Simulation summary

GGA-PBEsol predicts that wurtzite AlN with B on 4.17% of the cation sites and Y on 4.17% of the cation sites (stress-free, one quasi-random Al44B2Y2N48 cell) has an ε_⊥^S (static, E ⊥ c) of 8.94 and a static dielectric constant along c at fixed strain of 10.39.
r2SCAN+rVV10 predicts that magnesium- and zirconium-codoped wurtzite AlN, with 8.33% and 8.33% of cation sites occupied, respectively ((0001) film at -2% biaxial strain, one quasi-random Al40Mg4Zr4N48 cell) (remark: not checked against measurements) has an ε_⊥^S (static, E ⊥ c) of 8.38 and a static dielectric constant along c at fixed strain of 10.54.
GGA-PBEsol gives wurtzite GaN with In on 8.33% of the cation sites ((0001) film at -1% biaxial strain, one quasi-random Ga44In4N48 cell) (remark: not checked against measurements) an ε_⊥^S (static, E ⊥ c) of 10.15 and a static dielectric constant along c at fixed strain of 11.42.
r²SCAN gives Ga0.75Sc0.25N (wurtzite), Y content 4.17% of cation sites (stress-free, one quasi-random Ga34Sc12Y2N48 cell) (remark: not checked against measurements) an ε_⊥^S (static, E ⊥ c) of 10.74 and a static dielectric constant along c at fixed strain of 13.15.
r²SCAN predicts that AlN (wurtzite), B content 2.08% of cation sites (stress-free, one quasi-random Al47BN48 cell) has an ε_⊥^S (static, E ⊥ c) of 7.90 and a static dielectric constant along c at fixed strain of 9.26.
r²SCAN gives Al0.67Sc0.33N (wurtzite), Y content 16.7% of cation sites ((0001) film at +3% biaxial strain, one quasi-random Al24Sc16Y8N48 cell) (remark: not checked against measurements; functionals disagree widely) an ε_⊥^S (static, E ⊥ c) of 11.39 and a static dielectric constant along c at fixed strain of 20.00.
DFT-LDA gives GaN (wurtzite), Sc content 16.7% of cation sites (stress-free, one quasi-random Ga40Sc8N48 cell) (remark: not checked against measurements) an ε_⊥^S (static, E ⊥ c) of 10.36 and a static dielectric constant along c at fixed strain of 11.94.
r²SCAN predicts that wurtzite AlN with In on 8.33% of the cation sites ((0001) film at +1% biaxial strain, one quasi-random Al44In4N48 cell) (remark: not checked against measurements) has an ε_⊥^S (static, E ⊥ c) of 8.29 and a static dielectric constant along c at fixed strain of 9.68.
HSE gives zinc- and molybdenum-codoped wurtzite GaN, with 25% and 8.33% of cation sites occupied, respectively (stress-free, one quasi-random Ga32Zn12Mo4N48 cell) (remark: not checked against measurements) an ε_⊥^S (static, E ⊥ c) of 12.29 and a static dielectric constant along c at fixed strain of 13.68.
DFT-LDA predicts that lithium- and titanium-codoped wurtzite AlN, with 2.08% and 4.17% of cation sites occupied, respectively (stress-free, one quasi-random Al45Ti2LiN48 cell) has an ε_⊥^S (static, E ⊥ c) of 8.51 and a static dielectric constant along c at fixed strain of 10.38.
GGA-PBEsol predicts that zinc- and hafnium-codoped wurtzite GaN, with 8.33% and 8.33% of cation sites occupied, respectively ((0001) film at -2% biaxial strain, one quasi-random Ga40Zn4Hf4N48 cell) (remark: not checked against measurements) has an ε_⊥^S (static, E ⊥ c) of 10.29 and a static dielectric constant along c at fixed strain of 12.29.
r2SCAN+rVV10 gives wurtzite Ga0.75Sc0.25N with La on 4.17% of the cation sites (stress-free, one quasi-random Ga34Sc12La2N48 cell) (remark: not checked against measurements) an ε_⊥^S (static, E ⊥ c) of 11.20 and a static dielectric constant along c at fixed strain of 13.75.